Calculations on Y3Au3Bi4 (I-43d) with r²SCAN+rVV10 yield a shear modulus of 39 GPa and a Young's modulus of 101 GPa.

Calculations on Ti3Sn11O7 (P1) with r2SCAN yield a shear modulus of 33 GPa and a Young's modulus of 82 GPa.

With r2SCAN, we obtain for Ta8MoGa2Sn (C2/c) a shear modulus of 64 GPa and a Young's modulus of 173 GPa.

Calculations on NdOs2 Laves phase with r2SCAN yield a shear modulus of 39 GPa and a Young's modulus of 111 GPa.

With r2SCAN, we obtain for Cu2MgTiS4 (P-42m) a shear modulus of 20 GPa and a Young's modulus of 51 GPa.

With r²SCAN+rVV10, we obtain for RbTiO(NO3)3 (P21) a shear modulus of 9 GPa and a Young's modulus of 23 GPa.

Calculations on LiAl2TaN4 (Pmn21) with r2SCAN yield a shear modulus of 79 GPa and a Young's modulus of 201 GPa.

Calculations on BaCrP2O7 (P-1) with r²SCAN+U yield a shear modulus of 31 GPa and a Young's modulus of 79 GPa.

With r2SCAN, we obtain for W2FeB2 (P4/mbm) a shear modulus of 199 GPa and a Young's modulus of 495 GPa.

Calculations on B2AsP (P-4m2) with r²SCAN+rVV10 yield a shear modulus of 154 GPa and a Young's modulus of 349 GPa.

Calculations on AgHg2InS4 (I-42m) with r²SCAN+rVV10 yield a shear modulus of 13 GPa and a Young's modulus of 36 GPa.

Calculations on Ni4CoO8 (R-3m) with r²SCAN+U yield a shear modulus of 72 GPa and a Young's modulus of 181 GPa.

With r2SCAN, we obtain for patronite VS4 (C2/c) a shear modulus of 7 GPa and a Young's modulus of 18 GPa.

Calculations on NaFePtO4 (P2/m) with r²SCAN+U yield a shear modulus of 46 GPa and a Young's modulus of 117 GPa.

Calculations on Si2B (I41/amd) with r2SCAN yield a shear modulus of 72 GPa and a Young's modulus of 180 GPa.

Calculations on HgCdBr4 (R-3m) with r²SCAN+rVV10 yield a shear modulus of 8 GPa and a Young's modulus of 21 GPa.

With r2SCAN, we obtain for CsBa3Ca12Nb16O48 (Fm-3) a shear modulus of 88 GPa and a Young's modulus of 227 GPa.

With r²SCAN+rVV10, we obtain for PbCd(BO3)2 (R-3) a shear modulus of 54 GPa and a Young's modulus of 143 GPa.

Calculations on GaSn2Ge2 (I41/amd) with r²SCAN+rVV10 yield a shear modulus of 21 GPa and a Young's modulus of 56 GPa.

Calculations on Ga11Ti2V11O48 (P1) with r2SCAN yield a shear modulus of 77 GPa and a Young's modulus of 202 GPa.

With r2SCAN, we obtain for Hf2CoCuSn2 (Pmn21) a shear modulus of 57 GPa and a Young's modulus of 148 GPa.

With r2SCAN, we obtain for K2Tl2Al3Si3O12Cl (P23) a shear modulus of 32 GPa and a Young's modulus of 86 GPa.

With r²SCAN+rVV10, we obtain for Sc15Os5C19 (P2/m) a shear modulus of 123 GPa and a Young's modulus of 305 GPa.

With r2SCAN, we obtain for NaZnP (P4/nmm) a shear modulus of 30 GPa and a Young's modulus of 75 GPa.

Calculations on La3PS2 (Immm) with r2SCAN yield a shear modulus of 46 GPa and a Young's modulus of 115 GPa.

With r2SCAN, we obtain for AgHg2GaS4 (I-42m) a shear modulus of 17 GPa and a Young's modulus of 46 GPa.

Calculations on Ag2Sn (P-3m1) with r²SCAN+rVV10 yield a shear modulus of 19 GPa and a Young's modulus of 52 GPa.

With r2SCAN, we obtain for V5MoGeSi (Pmm2) a shear modulus of 100 GPa and a Young's modulus of 260 GPa.

Calculations on In2SbTe (P4/mmm) with r²SCAN+rVV10 yield a shear modulus of 29 GPa and a Young's modulus of 75 GPa.

With r2SCAN, we obtain for Ni2AlSi (Fm-3m) a shear modulus of 69 GPa and a Young's modulus of 186 GPa.

With r2SCAN, we obtain for MgSb2Se4 (R-3m) a shear modulus of 16 GPa and a Young's modulus of 40 GPa.

With r2SCAN, we obtain for Sc3Al8Ge (C2/m) a shear modulus of 64 GPa and a Young's modulus of 156 GPa.